First-principles data

r²SCAN+rVV10 gives 4H-SiC(0001), with one H on each top Si atom, after adsorbing 3.1 HF per nm² (0.98 nm² cell) (remark: a rebuilt layer, which a real surface needn't reach; from a provisional projection; on the hexagonally stacked one of this polytype's two terraces) a mean ICOHP of the intact back bonds to C before the modification (surface Si bonded to 1 F of the added atoms) of -7.02 eV and a mean ICOHP of the intact back bonds to C after the modification (surface Si bonded to 1 F of the added atoms) of -7.49 eV.